Q: What does vdW-DF-cx give for monoclinic Li2MgZrSeS3 (No. 6)?
A: The hole mass (harmonic mean over directions) is 0.696 m_e.

Task: estimate the M05-2X result for monoclinic Rb2PbBr4 (No. 12).
Answer: calculated band gap 6.2 eV

Q: What does DFT-LDA give for orthorhombic Cr2Te2BrI (No. 25) (magnetic ordering: ferromagnetic)?
A: The density of states within about 0.4 eV of the Fermi level is 0.384 states/eV per atom, the spin polarisation near the Fermi level is 75.79 % and the largest spin moment on one atom is 2.891 μB.

Q: What does rVV10 give for monoclinic C3H3BrN2O3 (No. 11)?
A: The mean electron mass is 4.11 electron masses.